Calculated properties

LDA run on Ti₂CrMn in Fm3̄m, #225 finished: formation energy = -0.10 eV per atom
revPBE+D3(BJ) run on AlGa₄As₅ in Imm2, #44 (remark: doubtful: it includes the strain energy of another functional's geometry) finished: formation energy = -0.29 eV per atom
LDA run on Ge2N2O in Cmc21 (remark: doubtful: it includes the strain energy of another functional's geometry) finished: formation energy = -0.78 eV per atom
r2SCAN run on GaIn₃O₆ in R3̄, #148, R3̄ ordering, 12% unlike pairs (remark: doubtful: it includes the strain energy of another functional's geometry) finished: formation energy = -1.89 eV per atom
PBE run on Na₆CS in P6̄m2, #187 (remark: doubtful: it includes the strain energy of another functional's geometry) finished: formation energy = 0.13 eV per atom
PBE run on Heusler AlCu₂Zr finished: formation energy = -0.37 eV per atom
r²SCAN+D3(BJ) run on ZnCd₂MgO₄ in P3m1, #156 (remark: doubtful: it includes the strain energy of another functional's geometry) finished: formation energy = -1.66 eV per atom
PBEsol run on Mn3ZnF8 in P-42m finished: formation energy = -2.18 eV per atom
revPBE run on Ti₂Hf₃N₅ in R3̄m, #166 (remark: doubtful: it includes the strain energy of another functional's geometry) finished: formation energy = -1.54 eV per atom
LAK run on Mn₂SeTe in P3m1, #156 (remark: not the ground state) finished: formation energy = -0.76 eV per atom
PBE+U run on CrFe₂Rb₅O₆ in I4̄2d, #122 finished: formation energy = -1.58 eV per atom
optB88-vdW run on MoSeTe in Pm, #6 finished: formation energy = -0.40 eV per atom
PBE+U run on Cr3Fe9O16 in Pmm2 finished: formation energy = -1.69 eV per atom
PBE+D3(BJ) run on PtSSe in C2 finished: formation energy = -0.42 eV per atom
PET-MAD-S 1.6 (machine-learned potential) run on CdYCsN₂ in P4̄m2, #115 finished: formation energy = -0.49 eV per atom
r2SCAN run on LiPrOS in P4/nmm, #129 (remark: doubtful: it includes the strain energy of another functional's geometry) finished: formation energy = -2.67 eV per atom